When an In atom (bonded to 5 O; 3.48 Å from the defect) at interstitial H (charge -1; as a hydroxyl; nearest metals Ga at 2.5 Å, In at 2.7 Å, Zn at 3.0 Å, In at 3.4 Å and In at 3.5 Å) in InGaZnO4 (amorphous, quench rate = 270 K/ps) is calculated with r2SCAN meta-GGA (remark: not checked against measurements; a learned potential made the glass; it may ionize in a larger cell; metals trap two of the electrons, and in HSE06 such forms are almost never as stable as charge +1; without the cell's charged background, about 0.2 eV higher per unit of positive charge; with the core hole its sign may differ), the initial-state chemical shift of the In 1s binding energy from its mean in the defect-free film is 0.02 eV and the initial-state In 1s core-level shift (CLS) from the same atom's binding energy in the pristine structure is 0.02 eV.